DFT results

1. IrAl5 (Pmmm, no. 47), under biaxial strain of +2.4% in the (010) plane, other dimensions fixed: GGA-PBEsol lowest optical phonon frequency at Γ (imaginary shown as negative) 99.62 1/cm
2. Mo3Te5Se (R3, no. 146): r2SCAN+rVV10 lowest optical phonon frequency at Γ (imaginary shown as negative) 96.78 1/cm
3. Ca2AuCu (Fm-3m, no. 225): vdW-DF-cx lowest optical phonon frequency at Γ (imaginary shown as negative) 83.74 1/cm
4. HfPt2Au (I4/mmm, no. 139), (001) biaxial strain, ε = +1%: PET-MAD-S 1.6 (machine-learned potential) lowest optical phonon frequency at Γ (imaginary shown as negative) 109.6 1/cm